formula; case; method; result
homogeneous gas reaction in which TaBr5 and BCl3 swap ligands to yield TaBr4Cl and BBrCl2; -; ωB97X-D3(BJ); "molar entropy of the transition structure for elementary step 1 of 2 on the singlet PES relative to the separated reactants (298 K, 1 bar) -166.5 J/(mol K); ΔE_ZPE (separated reactants → transition state of singlet step 1 of 2) 0.8 kJ mol⁻¹"
homogeneous gas reaction in which WBr5 and BCl3 swap ligands to yield WBr4Cl and BBrCl2; -; ωB97X-D3(BJ); "transition-state entropy at 298 K and 1 bar (relative to the separated reactants, doublet path, step 2 of 2) -181.0 J/(mol K); zero-point contribution to the transition-state enthalpy (relative to the separated reactants, doublet path, step 2 of 2) 0.4 kJ/mol"
homogeneous gas reaction in which Ta(CH3O)5 and AlCl3 swap ligands to yield Ta(CH3O)4Cl and Al(CH3O)Cl2; -; ωB97X-D3(BJ); "molar entropy of the transition structure for elementary step 1 of 2 on the singlet PES relative to the separated reactants (298 K, 1 bar) -206.9 J/(mol K); ΔE_ZPE (separated reactants → transition state of singlet step 1 of 2) 8.5 kJ mol⁻¹"
gas-phase ligand-exchange reaction Rh(acac)(1,5-cod) + SiCl4 → Rh(1,5-cod)Cl + SiCl3OC(CH3)(CHC(CH3)(O)); acac: acetylacetonate, cod: 1,5-cyclooctadiene; ωB97X-D3(BJ); "molar entropy of the transition structure for elementary step 2 of 2 on the singlet PES relative to the separated reactants (298 K, 1 bar) -187.2 J/(mol K); ΔE_ZPE (separated reactants → transition state of singlet step 2 of 2) 2.6 kJ mol⁻¹"